Computed values

FeGeV₂ (P4₂/mmc); r2SCAN; formation energy per atom: -0.3 eV/atom
Ga₃In₂O₁₂Y₃ garnet; HSE06; formation energy per atom: -2.6 eV/atom
NbWMo (Fmm2); r2SCAN; formation energy per atom: -0.1 eV/atom
CaLi₂O₄Ti (I4̄2m); HSE06; formation energy per atom: -2.8 eV/atom
Cu₂DyGa₂ (P4/nmm); r2SCAN; formation energy per atom: -0.5 eV/atom
Ag₂Ga₂Se₃Te (C2); r2SCAN+rVV10; formation energy per atom: -0.5 eV/atom
Mn₇Ti₅ (P3̄m1), ISPIN = 1; r2SCAN; formation energy per atom: 0.0 eV/atom
NbSn (Pnma); r2SCAN; formation energy per atom: 0.1 eV/atom
Ca₂₃O₃₂Sn₄Zn (Cmmm); r2SCANh; formation energy per atom: -2.9 eV/atom
CoFeLa₂O₈Sr₂ (Pm); r2SCAN+U; formation energy per atom: -2.8 eV/atom
HgMgSSe (P3m1); r2SCAN+rVV10; formation energy per atom: -0.9 eV/atom
GaNdSb₂ (I4̄2d); r2SCAN+rVV10; formation energy per atom: -0.8 eV/atom